First-principles data

AlZnNSe (No. 160) / DFT-HSE06 / volume: 16 Å³/atom
CuRu2Nb (No. 123) / SCAN+rVV10 / volume: 14 Å³/atom
PbSn3Au2 (No. 224) / LAK (remark: doubtful: it includes the strain energy of another functional's geometry) / energy of formation: 0.1 eV/atom
Pd2YP2 (No. 129) / PET-OMat-S (machine-learned potential) (remark: without LO-TO splitting) / top optical phonon: 364 cm-1